Calculated properties

When Ni<sub>2</sub>CoRu (space group Imm2, No. 44) is calculated with PET-OMat-S (machine-learned potential), the formation energy per atom is 0.13 eV/atom. When Si<sub>7</sub>C (space group Pm, No. 6) is calculated with HSE06 (remark: doubtful: it includes the strain energy of another functional's geometry), the formation energy per atom is 0.18 eV/atom. When MnCo2Al5 (space group I4/mmm) is calculated with MACE-MPA-0 (machine-learned potential), the formation energy per atom is -0.38 eV/atom. We ran MACE-MPA-0+D3(BJ) (machine-learned potential) on GeIBr<sub>2</sub> (space group C2/m, No. 12) and found that its formation energy per atom is -0.78 eV/atom. When Pb4SeSTe2 (space group I-4, no. 82) is calculated with SevenNet-l3i5 (machine-learned potential), the formation energy per atom is -0.32 eV/atom. When In<sub>4</sub>Pb<sub>3</sub>O<sub>9</sub> (space group R32, No. 155) is calculated with WC (remark: doubtful: it includes the strain energy of another functional's geometry), the formation energy per atom is -1.34 eV/atom. When RuAg6Pd2 (space group Immm) is calculated with PBEsol (remark: doubtful), the formation energy per atom is 0.21 eV/atom. When ZnMg<sub>3</sub>Ge<sub>2</sub>Si<sub>2</sub>O<sub>12</sub> (space group P1, No. 1) is calculated with LAK, the formation energy per atom is -2.61 eV/atom. When Cs2ZnS2 (space group Ibam) is calculated with HSE06 (remark: doubtful: it includes the strain energy of another functional's geometry), the formation energy per atom is -1.15 eV/atom. We ran HSE06 on Ir<sub>3</sub>Fe<sub>13</sub> (space group P4/mmm, No. 123) (remark: doubtful: it includes the strain energy of another functional's geometry) and found that its formation energy per atom is -0.21 eV/atom. When In<sub>5</sub>Ti<sub>3</sub> (space group Cmmm, No. 65) is calculated with r2SCAN+SOC, the formation energy per atom is -0.18 eV/atom. We ran LDA on Sb4N6Se (space group Pnnm) (remark: doubtful: it includes the strain energy of another functional's geometry) and found that its formation energy per atom is 0.80 eV/atom.